1. BaSrTi2O6 [Amm2], +0.5% biaxial strain in the (010) plane: DFT-PBEsol directionally averaged hole effective mass (harmonic mean) 1.187 mₑ, strain energy per atom 0.580 meV/atom, mean biaxial stress (tension positive) 1.653 GPa
2. monoclinic ordered In2Te2.5S0.5 [Cm]: DFT (r2SCAN) (remark: doubtful) directionally averaged hole effective mass (harmonic mean) 0.826 mₑ
3. orthorhombic Ti2N2O [Cmc2_1]: DFT (LDA) (remark: doubtful) directionally averaged hole effective mass (harmonic mean) 1.762 mₑ
4. Sn3N4 [I-43d]: rVV10 (remark: doubtful: the gap is so narrow that the bands may be inverted) directionally averaged hole effective mass (harmonic mean) 0.890 mₑ
5. monoclinic In2GeSiO7 [Cm]: PBEsol+D3(BJ) (remark: doubtful) directionally averaged hole effective mass (harmonic mean) 1.622 mₑ
6. orthorhombic ordered GaP0.5As0.5 [Cmm2]: DFT (LDA) directionally averaged hole effective mass (harmonic mean) 0.138 mₑ
7. titanium(IV) oxide(B) [C2/m], uniaxial strain ε = +1.2% along [010]: DFT (LDA) directionally averaged hole effective mass (harmonic mean) 3.635 mₑ, strain energy per atom 1.370 meV/atom, uniaxial stress (+ tensile, − compressive) 3.205 GPa; vs experiment: unstrained TiO2 (anatase, I41/amd): hole mass = 0.8 m_e
8. tetragonal Ba4PbHf5O15 [P4/mmm]: WC directionally averaged hole effective mass (harmonic mean) 1.758 mₑ
9. rhombohedral SnSi5C6 [R3], (0001)-plane biaxial strain: +1.6%: DFT-PBEsol directionally averaged hole effective mass (harmonic mean) 0.599 mₑ, strain energy per atom 9.211 meV/atom, mean biaxial stress (tension positive) 8.092 GPa
10. MgCdZn2Si2O8 [C2], -1% biaxial strain in the (010) plane: SCAN (remark: doubtful) directionally averaged hole effective mass (harmonic mean) 3.741 mₑ
11. orthorhombic ScAl2B3N6 [Amm2], constrained to the GaAl2B3N6 lattice: PBE+D3(BJ) (remark: doubtful) directionally averaged hole effective mass (harmonic mean) 1.637 mₑ
12. rhombohedral HfSiC2 [R3m], (0001)-plane biaxial strain: -1.5%: DFT-PBEsol directionally averaged hole effective mass (harmonic mean) 1.704 mₑ, mean biaxial stress (tension positive) -5.556 GPa
13. triclinic Ge2SiCN4O2 [P1]: DFT (LDA) directionally averaged hole effective mass (harmonic mean) 1.579 mₑ
14. molybdenum(IV) selenide (MoSe2), 2D sheet, biaxial strain ε∥ = +2.25%: WC directionally averaged hole effective mass (harmonic mean) 2.341 mₑ
15. ordered Hf0.5Zr0.5PCl, 2D sheet: DFT-PBEsol (remark: doubtful) directionally averaged hole effective mass (harmonic mean) 1.100 mₑ
16. monoclinic hafnium(IV) oxide, (100)-plane biaxial strain: -1%: DFT-PBE (remark: doubtful) directionally averaged hole effective mass (harmonic mean) 2.385 mₑ
17. cubic calcium titanium trioxide (CaTiO3) [Pm-3m], constrained to the CaZrO3 lattice: GLLB-SC (remark: doubtful) directionally averaged hole effective mass (harmonic mean) 1.652 mₑ
18. rhombohedral ordered Ga0.2Al0.8P0.8As0.2 [R3m], under an applied pressure of 8 GPa: r2SCAN+D4 directionally averaged hole effective mass (harmonic mean) 0.360 mₑ
19. monoclinic Cs2Y2S3O [Pm]: DFT (r2SCAN) (remark: doubtful) directionally averaged hole effective mass (harmonic mean) 0.742 mₑ
20. K2NaNb3S9 [P3m1]: DFT-PBEsol (remark: doubtful: the gap is so narrow that the bands may be inverted) directionally averaged hole effective mass (harmonic mean) 0.635 mₑ
21. orthorhombic ordered Mg0.75Cd0.125Zn0.125S [Cmmm]: revPBE+D3 directionally averaged hole effective mass (harmonic mean) 0.538 mₑ
22. cubic strontium hafnium oxide [Pm-3m]: SCAN (remark: doubtful) directionally averaged hole effective mass (harmonic mean) 1.302 mₑ
23. monoclinic ordered In0.25Ga0.25Al0.5N [Pm]: DFT (LDA) directionally averaged hole effective mass (harmonic mean) 0.575 mₑ
24. bismuth sulphide (Bi2S3), 2D sheet: DFT-PBEsol (remark: doubtful) directionally averaged hole effective mass (harmonic mean) 1.073 mₑ
25. cubic trilithium bismuthide [Fm-3m], -2.25% axial strain along [111] at fixed cross-section: PBE+D3(BJ) (remark: doubtful: the gap is so narrow that the bands may be inverted) directionally averaged hole effective mass (harmonic mean) 0.181 mₑ
26. Sr3ZrTi2O9 [P-3m1]: DFT (LDA) (remark: doubtful) directionally averaged hole effective mass (harmonic mean) 1.145 mₑ
27. ScAl2BP4 [P3m1]: DFT-PBEsol directionally averaged hole effective mass (harmonic mean) 0.495 mₑ
28. rhombohedral Li3CaMnN3 [R-3]: DFT-PBE (remark: doubtful) directionally averaged hole effective mass (harmonic mean) 2.823 mₑ
29. tetragonal Sr2ZrSnO6 [I4/m], (001)-plane biaxial strain: +1.5%: DFT (r2SCAN) (remark: doubtful) directionally averaged hole effective mass (harmonic mean) 2.116 mₑ
30. B1 potassium bromide, under an applied pressure of 1 GPa: rSCAN directionally averaged hole effective mass (harmonic mean) 1.267 mₑ
31. monoclinic MgZnAs2O7 [C2]: mBJ directionally averaged hole effective mass (harmonic mean) 4.195 mₑ
32. monoclinic ordered Ge1.5Si1.5N4 [C2], (001)-plane biaxial strain: +1.6%: PBEsol+D3(BJ) (remark: doubtful) directionally averaged hole effective mass (harmonic mean) 1.418 mₑ